{"compound": "GdTa3C4", "space_group": "R-3m, no. 166", "method": "r2SCAN", "E_f [eV/atom]": -0.62}
{"compound": "rh-indium oxide", "method": "HSE06", "E_f [eV/atom]": -1.61, "observed": "formation enthalpy = -925.92 kJ/mol (α, 298 K)"}
{"compound": "Li2RaEuH6", "space_group": "P4/mmm, no. 123", "method": "r2SCAN", "E_f [eV/atom]": -0.56}
{"compound": "CsAcRu2O7", "space_group": "P4/mmm, no. 123", "method": "r2SCAN", "E_f [eV/atom]": -1.86}
{"compound": "Hf3W2Si3", "space_group": "P63/mcm, no. 193", "method": "PBE", "E_f [eV/atom]": -0.60}
{"compound": "lithium antimonate", "space_group": "C2/m, no. 12", "method": "r²SCAN+U", "E_f [eV/atom]": -1.93}
{"compound": "NbGa4", "space_group": "Cmcm, no. 63", "method": "PBE", "E_f [eV/atom]": -0.13}
{"compound": "plutonium sesquioxide", "space_group": "P-3m1, no. 164", "method": "r2SCAN", "E_f [eV/atom]": -3.37, "observed": "formation enthalpy = -1715.4 kJ/mol (beta)"}
{"compound": "Mg(OH)2·H2O", "space_group": "Cc", "method": "r²SCAN+D3", "E_f [eV/atom]": -1.54}
{"compound": "MnI2·4H2O", "space_group": "P4/m, no. 83", "method": "r²SCAN+rVV10", "E_f [eV/atom]": -1.00, "observed": "MnI2(H2O)4 (phase not stated): formation enthalpy = -343.9 kcal/mol, or -0.9942 eV/atom (298 K)"}
{"compound": "Rb4RaU3O12", "space_group": "Amm2, no. 38", "system": "spin-paired calculation", "method": "r²SCAN+rVV10", "E_f [eV/atom]": -3.00}
{"compound": "Y3CoNi8", "space_group": "R-3m, no. 166", "method": "r2SCAN", "E_f [eV/atom]": -0.30}
{"compound": "Mn2FeIr", "space_group": "P4/mmm, no. 123", "method": "r2SCAN", "E_f [eV/atom]": -0.25}
{"compound": "KFeAsO4", "space_group": "R-3, no. 148", "method": "r²SCAN+U", "E_f [eV/atom]": -1.76}
{"compound": "Sr2PBr", "space_group": "R-3m", "method": "HSEsol", "E_f [eV/atom]": -1.74}
{"compound": "BeNi2F9", "space_group": "P1, no. 1", "method": "r²SCAN+U", "E_f [eV/atom]": -2.06}